{"compound": "SrHfPt2Al", "space_group": "I-4m2", "method": "r²SCAN", "bulk modulus K [GPa]": 103}
{"compound": "Y5Bi3", "space_group": "Pnma", "method": "r²SCAN+rVV10", "bulk modulus K [GPa]": 63}
{"compound": "Ca2Zn7In", "space_group": "P-4m2", "method": "r²SCAN", "bulk modulus K [GPa]": 60}
{"compound": "Y2IrGe", "space_group": "P21/m", "method": "r²SCAN", "bulk modulus K [GPa]": 96}
{"compound": "Hf3ZrN2", "space_group": "C2/m", "method": "r²SCAN", "bulk modulus K [GPa]": 179}
{"compound": "LaInSn2", "space_group": "P4/mmm", "method": "r²SCAN", "bulk modulus K [GPa]": 58}
{"compound": "Y4Co3Al16", "space_group": "P4/mmm", "method": "r²SCAN", "bulk modulus K [GPa]": 98}
{"compound": "La14AlBi", "space_group": "P4/mmm", "method": "r²SCAN", "bulk modulus K [GPa]": 30}